Compound; System; Method; Remark; Equilibrium trap charge state with E_F at E_v of Ge [e]; Thermodynamically stable charge state for E_F at the Ge CBM [e]
a Ge dangling bond (backed by two Ge and one O) with Sb in place of the Ge near the interface of Al2O3 on Ge(001); 0.8 Å into the Ge from interface 1, the upper (001) face of Ge against Al2O3; HSE06 hybrid DFT; "one site in one model; shallow levels aren't counted"; 0.00; -1